hexagonal TaPbS2 (space group P63/mmc) by PBE (remark: doubtful) → density of states within about 0.2 eV of the Fermi level 0.386 states/eV per atom
cubic lithium zinc phosphide (LiZnP) (space group F-43m), (110) surface plane, d_slab = 10.2 Å by PBE0@PBE → ionization potential 5.0 eV